Computed values

formula  space group  case  functional  remark  result
hexagonal lanthanum oxide  -  nearest-neighbor Si(La)–F(O) pair, charge +1, spin 1/2, on the O site with 6 La at a mean 2.73 Å, about C1 symmetry  DD-PBE0 on HSE06 geometries  this charge is never the stable one; the cell is far too small for this state  net spin on all the F atoms 0.00 electrons; net spin on all the La atoms 0.55 electrons; net spin on all the O atoms 0.45 electrons; net spin on all the Si atoms 0.00 electrons
monoclinic ZrO2  P21/c  F on O's site next to Ti on Zr's site, charge -1, spin 1, on the O site with 3 Zr at a mean 2.09 Å, about C1 symmetry  PBEsol on HSE06 geometries  -  net spin on all the F atoms 0.02 electrons; net spin on all the O atoms 0.31 electrons; net spin on all the Ti atoms 1.33 electrons; net spin on all the Zr atoms 0.34 electrons
β-Ga2O3  C2/m  F on O's site next to Zn on Ga's site, charge +1, spin 1/2, on the Ga site with 4 O at a mean 1.84 Å and the O site with 3 Ga at a mean 1.91 Å, about C1 symmetry  HSE06  -  net spin on all the F atoms 0.00 electrons; net spin on all the Ga atoms -0.02 electrons; net spin on all the O atoms 1.02 electrons; net spin on all the Zn atoms 0.00 electrons